Simulation summary

Calculations on one impact of a neutral 25 eV Xe atom on Si(100)-(2×1), with one F on each dimer atom (incident along the normal, aimed at a point 0.1 Å from the highest Si atom, on a line that passes 0.59 Å from F 1.5 Å above the top and 0.10 Å from Si at the top, slab at 0 K, depths below the host's highest atom, negative above it) with r2SCAN molecular dynamics (remark: one trajectory, not a mean) yield a kinetic energy of the projectile (at 60.7 fs) of 12.06 eV, a kinetic energy of the projectile (at 76.7 fs) of 8.87 eV, a kinetic energy of the projectile (at 131.9 fs) of 1.30 eV, a kinetic energy of the projectile (at 257.3 fs) of 0.18 eV, a kinetic energy of the projectile (at 374.3 fs) of 2.38 eV and a kinetic energy of the projectile (at 440.3 fs) of 2.47 eV.
Calculations on one impact of a neutral 50 eV Ar atom on α-quartz SiO2(0001) with a geminal silanol coverage of 9.7 nm⁻² after HF addition at 2.8 nm⁻² (incident along the normal, on a line that passes 1.49 Å from H 2.4 Å above the top and 1.65 Å from O 1.6 Å above the top, slab at 0 K, depths below the host's highest atom, negative above it) with r2SCAN molecular dynamics (remark: the total energy wasn't well conserved; one trajectory, not a mean) yield a kinetic energy of the projectile (at 0.8 fs) of 50.03 eV, a kinetic energy of the projectile (at 5 fs) of 50.01 eV, a kinetic energy of the projectile (at 9.2 fs) of 49.69 eV, a kinetic energy of the projectile (at 13.4 fs) of 48.14 eV, a kinetic energy of the projectile (at 17.6 fs) of 44.69 eV and a kinetic energy of the projectile (at 22 fs) of 40.31 eV.